Calculated properties

Q: What does PBEsol+U give for Cu6Se3SCl4 (space group R3, no. 146) (remark: doubtful: it includes the strain energy of another functional's geometry)?
A: The mixing energy relative to Cu3Se2Cl2 and Cu3S2Cl2 in the I213 structure is -0.882 meV per atom.